Relaxed structures from a DFT study of the reaction SiH3CH3* → CH3* + SiH3* on Si-terminated C54-TiSi2(111) precovered with 3.7 N(CH3)2 per nm²

They can include metastable forms and reference structures, such as a clean host or a free molecule. Learned potentials proposed many of the starting structures, and made any amorphous part.

A slab (C10H30N5Si48Ti24), relaxed in rev-vdW-DF2 with the first 30 atoms held:
117
Lattice="11.8869 0 0 -3.2621 11.4608 0 0 0 25" pbc="T T F"
Si 0.07 2.651 6
Si 6.014 2.651 6
Si 2.945 6.471 6
Si 8.889 6.471 6
Si -0.123 10.292 6
Si 5.82 10.292 6
Si 3.042 1.896 6.934
Si 8.986 1.896 6.934
Si -0.026 5.716 6.934
Si 5.917 5.716 6.934
Si 2.849 9.536 6.934
Si 8.792 9.536 6.934
Ti 5.072 0.384 7.256
Ti 11.016 0.384 7.256
Ti 2.004 4.204 7.256
Ti 7.947 4.204 7.256
Ti -1.065 8.024 7.256
Ti 4.879 8.024 7.256
Ti -0.968 3.448 8.19
Ti 4.975 3.448 8.19
Ti 1.907 7.269 8.19
Ti 7.85 7.269 8.19
Ti -1.162 11.089 8.19
Ti 4.782 11.089 8.19
Si 1.062 1.936 8.512
Si 7.005 1.936 8.512
Si 3.937 5.757 8.512
Si 9.88 5.757 8.512
Si 0.868 9.577 8.512
Si 6.812 9.577 8.512
Si -2.155 8.848 9.445
Si 3.994 1.212 9.459
Si 9.923 1.201 9.455
Si 0.932 5.031 9.457
Si 6.86 5.023 9.451
Si 3.804 8.827 9.456
Si 2.921 3.463 9.73
Si 8.875 3.457 9.72
Si -0.144 7.269 9.71
Si 5.811 7.272 9.727
Si 2.738 11.078 9.724
Si 8.666 11.106 9.742
Si -0.04 2.732 10.57
Si 5.903 2.703 10.555
Si 2.83 6.495 10.579
Si 8.751 6.514 10.579
Si -0.244 10.346 10.559
Si 5.712 10.369 10.575
Ti 1.98 1.183 11.105
Ti -1.074 5.023 11.123
Ti 4.883 4.991 11.141
Ti 1.805 8.831 11.149
Ti 7.753 8.829 11.129
Ti 7.931 1.199 11.161
Ti 4.991 0.409 11.895
Ti 7.832 4.218 11.884
Ti -1.219 8.007 11.863
Ti 4.795 8.021 11.914
Ti 10.924 0.381 12.018
Ti 1.903 4.232 11.979
Si 3.934 2.696 12.15
Si 9.882 2.761 12.222
Si 0.809 6.561 12.213
Si -2.117 10.354 12.22
Si 3.737 10.372 12.229
Si 6.842 6.525 12.254
Si 0.323 2.385 12.919
Si 6.042 10.001 12.928
Si 3.149 6.415 12.956
Si 0.165 10.014 13.046
Si 6.195 2.591 13.123
Si 9.159 6.301 13.143
N 1.187 3.457 14.101
N 6.865 11.09 14.122
H 8.545 1.044 14.267
H -0.406 4.846 14.339
H 2.695 1.986 14.426
H 8.377 9.639 14.511
H 2.273 8.888 14.585
N 0.478 9.972 14.783
H 6.021 0.424 14.939
C 9.303 0.57 14.902
N 6.115 2.525 14.887
C 0.404 4.393 14.924
N 9.416 6.136 14.868
H -1.273 7.858 14.936
C 2.172 2.784 14.97
C 7.802 10.412 15.04
H 8.365 4.331 15.059
H 5.992 4.617 15.106
H -1.206 11.133 15.241
H 9.946 1.362 15.323
H 2.916 3.522 15.311
H 1.065 5.195 15.296
C 1.578 9.229 15.367
H 8.504 11.155 15.456
C 5.852 1.29 15.597
C -1.731 7.126 15.621
H 8.798 0.044 15.734
C 5.854 3.7 15.697
C 8.847 5.092 15.69
H -0.033 3.866 15.794
C -0.441 10.532 15.753
H 1.672 2.348 15.857
H 1.213 8.334 15.911
H 7.253 9.94 15.877
H 4.806 1.245 15.963
H 4.815 3.696 16.084
H 2.141 9.852 16.089
H -0.92 6.659 16.216
H 9.632 4.587 16.289
H 9.5 7.673 16.329
H -0.953 9.744 16.34
H 8.097 5.493 16.399
H 6.515 1.192 16.48
H 0.09 11.185 16.471
H 6.524 3.739 16.576
